DFT results

| Compound | Method | Valence band offset (LiF relative to SrMoO4) [eV] | Conduction band offset (LiF relative to SrMoO4) [eV] |
|---|---|---|---|
| Fm-3m LiF(100) on I41/a SrMoO4(001) | r²SCAN+rVV10 with HSE06 band edges | -1.28 | 5.39 |